Calculated properties

1. σ-Ni2P2O7 (P21/c): Boltzmann equation in the hybrid HSE06 HSE06 BTE fraction of phonon thermal conductivity arising from intermode tunneling at 300 K 17.03 %, HSE06-BTE average phonon linewidth normalized by frequency at 300 K 3.64 %
2. microcline KAlSi3O8: Boltzmann equation in the hybrid HSE06 HSE06 BTE fraction of phonon thermal conductivity arising from intermode tunneling at 300 K 22.82 %, κ_ph anisotropy ratio (max/min, 300 K, HSE06-BTE) 1.52, phonon thermal conductivity κ_ph at 300 K in the direction of poorest heat conduction, calculated with HSE06 1.81 W m⁻¹ K⁻¹, HSE06-BTE average phonon linewidth normalized by frequency at 300 K 3.02 %, HSE06-BTE ⟨κ_l⟩ at 300 K 2.36 W m⁻¹ K⁻¹ [lab value: thermal conductivity 2.49 W/(m K) (microcline, polycrystal, 298 K, average over crystal orientations)]
3. rhombohedral Ca3N2 (R-3c, #167): Boltzmann equation in the hybrid HSE06 HSE06 BTE fraction of phonon thermal conductivity arising from intermode tunneling at 300 K 5.31 %, κ_ph anisotropy ratio (max/min, 300 K, HSE06-BTE) 1.18, smallest eigenvalue of κ_lat (HSE06, phonon BTE, T = 300 K) 7.18 W m⁻¹ K⁻¹, HSE06-BTE average phonon linewidth normalized by frequency at 300 K 1.93 %, HSE06-BTE ⟨κ_l⟩ at 300 K 7.62 W m⁻¹ K⁻¹, directionally averaged HSE06 κ_L at 300 K with 50 nm grains 4.5 W m⁻¹ K⁻¹
4. La2Hf2O7 pyrochlore: Boltzmann equation in the hybrid HSE06 HSE06 BTE fraction of phonon thermal conductivity arising from intermode tunneling at 300 K 23.89 %, κ_ph anisotropy ratio (max/min, 300 K, HSE06-BTE) 1.00, smallest eigenvalue of κ_lat (HSE06, phonon BTE, T = 300 K) 2.43 W m⁻¹ K⁻¹, HSE06-BTE average phonon linewidth normalized by frequency at 300 K 5.00 %, HSE06-BTE ⟨κ_l⟩ at 300 K 2.43 W m⁻¹ K⁻¹, directionally averaged HSE06 κ_L at 300 K with 20 nm grains 1.47 W m⁻¹ K⁻¹
5. tetragonal Cu2AlBS4 (I-4, #82): Boltzmann equation in the hybrid HSE06 HSE06 BTE fraction of phonon thermal conductivity arising from intermode tunneling at 300 K 2.47 %, lattice thermal conductivity anisotropy κ_max/κ_min at 300 K (HSE06) 1.2, phonon thermal conductivity κ_ph at 300 K in the direction of poorest heat conduction, calculated with HSE06 5.75 W m⁻¹ K⁻¹, mean relative phonon linewidth at 300 K (HSE06) 2.2 %, HSE06-BTE ⟨κ_l⟩ at 300 K 6.14 W m⁻¹ K⁻¹
6. Zn2TeS (Cm): Boltzmann equation in the hybrid HSE06 HSE06 BTE fraction of phonon thermal conductivity arising from intermode tunneling at 300 K 0.92 %, κ_ph anisotropy ratio (max/min, 300 K, HSE06-BTE) 1.25, smallest eigenvalue of κ_lat (HSE06, phonon BTE, T = 300 K) 9.17 W m⁻¹ K⁻¹, mean relative phonon linewidth at 300 K (HSE06) 1.7 %, HSE06-BTE ⟨κ_l⟩ at 300 K 10.34 W m⁻¹ K⁻¹
7. monoclinic ordered SrSe0.25S0.75 (C2/m, #12): Boltzmann equation in the hybrid HSE06 HSE06 BTE fraction of phonon thermal conductivity arising from intermode tunneling at 300 K 2.82 %, κ_ph anisotropy ratio (max/min, 300 K, HSE06-BTE) 1.24, smallest eigenvalue of κ_lat (HSE06, phonon BTE, T = 300 K) 5.11 W m⁻¹ K⁻¹, HSE06-BTE average phonon linewidth normalized by frequency at 300 K 1.35 %, HSE06-BTE ⟨κ_l⟩ at 300 K 5.77 W m⁻¹ K⁻¹, directionally averaged HSE06 κ_L at 300 K with 20 nm grains 2.18 W m⁻¹ K⁻¹
8. rhombohedral Ba2Hf7O16 (R-3, #148): Boltzmann equation in the hybrid HSE06 HSE06 BTE fraction of phonon thermal conductivity arising from intermode tunneling at 300 K 14.26 %, κ_ph anisotropy ratio (max/min, 300 K, HSE06-BTE) 1.50, smallest eigenvalue of κ_lat (HSE06, phonon BTE, T = 300 K) 3.97 W m⁻¹ K⁻¹, HSE06-BTE average phonon linewidth normalized by frequency at 300 K 2.74 %, HSE06-BTE ⟨κ_l⟩ at 300 K 4.63 W m⁻¹ K⁻¹, directionally averaged HSE06 κ_L at 300 K with 20 nm grains 2.25 W m⁻¹ K⁻¹
9. triclinic CuV2O6 (P-1, #2): Boltzmann equation in the hybrid HSE06 HSE06 BTE fraction of phonon thermal conductivity arising from intermode tunneling at 300 K 10.00 %, HSE06-BTE average phonon linewidth normalized by frequency at 300 K 3.10 %
10. trigonal YCuSeS (P3m1, #156): Boltzmann equation in the hybrid HSE06 HSE06 BTE fraction of phonon thermal conductivity arising from intermode tunneling at 300 K 4.93 %, κ_ph anisotropy ratio (max/min, 300 K, HSE06-BTE) 1.41, smallest eigenvalue of κ_lat (HSE06, phonon BTE, T = 300 K) 2.23 W m⁻¹ K⁻¹, HSE06-BTE average phonon linewidth normalized by frequency at 300 K 4.65 %, Tr(κ_ph)/3 at 300 K at the HSE06 level 2.84 W m⁻¹ K⁻¹
11. trigonal TmCuTe2 (P3m1, #156): Boltzmann equation in the hybrid HSE06 HSE06 BTE fraction of phonon thermal conductivity arising from intermode tunneling at 300 K 3.00 %, κ_ph anisotropy ratio (max/min, 300 K, HSE06-BTE) 1.26, smallest eigenvalue of κ_lat (HSE06, phonon BTE, T = 300 K) 2.33 W m⁻¹ K⁻¹, HSE06-BTE average phonon linewidth normalized by frequency at 300 K 2.80 %, HSE06-BTE ⟨κ_l⟩ at 300 K 2.73 W m⁻¹ K⁻¹, directionally averaged HSE06 κ_L at 300 K with 20 nm grains 0.970 W m⁻¹ K⁻¹
12. tetragonal TiSn2O6 (P42/mnm, #136): Boltzmann equation in the hybrid HSE06 HSE06 BTE fraction of phonon thermal conductivity arising from intermode tunneling at 300 K 2.73 %, κ_ph anisotropy ratio (max/min, 300 K, HSE06-BTE) 1.22, smallest eigenvalue of κ_lat (HSE06, phonon BTE, T = 300 K) 17.16 W m⁻¹ K⁻¹, mean relative phonon linewidth at 300 K (HSE06) 1.5 %, Tr(κ_ph)/3 at 300 K at the HSE06 level 18.42 W m⁻¹ K⁻¹
13. monoclinic Rb2Zn3O4 (C2/c, #15): Boltzmann equation in the hybrid HSE06 HSE06 BTE fraction of phonon thermal conductivity arising from intermode tunneling at 300 K 12.34 %, κ_ph anisotropy ratio (max/min, 300 K, HSE06-BTE) 1.50, smallest eigenvalue of κ_lat (HSE06, phonon BTE, T = 300 K) 2.02 W m⁻¹ K⁻¹, HSE06-BTE average phonon linewidth normalized by frequency at 300 K 2.74 %, HSE06-BTE ⟨κ_l⟩ at 300 K 2.37 W m⁻¹ K⁻¹, directionally averaged HSE06 κ_L at 300 K with 20 nm grains 1.26 W m⁻¹ K⁻¹
14. kyawthuite (BiSbO4) (C2/c, #15): Boltzmann equation in the hybrid HSE06 HSE06 BTE fraction of phonon thermal conductivity arising from intermode tunneling at 300 K 3.69 %, κ_ph anisotropy ratio (max/min, 300 K, HSE06-BTE) 1.76, smallest eigenvalue of κ_lat (HSE06, phonon BTE, T = 300 K) 6.03 W m⁻¹ K⁻¹, HSE06-BTE average phonon linewidth normalized by frequency at 300 K 1.56 %, Tr(κ_ph)/3 at 300 K at the HSE06 level 7.71 W m⁻¹ K⁻¹
15. Ruddlesden–Popper Sr3Ti2O7: Boltzmann equation in the hybrid HSE06 HSE06 BTE fraction of phonon thermal conductivity arising from intermode tunneling at 300 K 18.84 %, κ_ph anisotropy ratio (max/min, 300 K, HSE06-BTE) 2.04, phonon thermal conductivity κ_ph at 300 K in the direction of poorest heat conduction, calculated with HSE06 2.62 W m⁻¹ K⁻¹, HSE06-BTE average phonon linewidth normalized by frequency at 300 K 4.51 %, HSE06-BTE ⟨κ_l⟩ at 300 K 4.43 W m⁻¹ K⁻¹
16. corundum-type Mg4Ta2O9 (P-3c1): Boltzmann equation in the hybrid HSE06 HSE06 BTE fraction of phonon thermal conductivity arising from intermode tunneling at 300 K 7.68 %, κ_ph anisotropy ratio (max/min, 300 K, HSE06-BTE) 1.14, smallest eigenvalue of κ_lat (HSE06, phonon BTE, T = 300 K) 6.86 W m⁻¹ K⁻¹, HSE06-BTE average phonon linewidth normalized by frequency at 300 K 1.73 %, HSE06-BTE ⟨κ_l⟩ at 300 K 7.19 W m⁻¹ K⁻¹, directionally averaged HSE06 κ_L at 300 K with 20 nm grains 2.58 W m⁻¹ K⁻¹